According to DFT-HSE06, a (111) slab of Cu3Au-type Pt$_3$Sn (slab thickness = 6.9 Å) has a calculated E$_{gap}$ of 0.00 eV. According to SCAN+rVV10, a (100) slab of tetragonal Sc$_2$Cu$_2$In in P4/mbm (slab thickness = 3.6 Å) has a calculated E$_{gap}$ of 0.00 eV.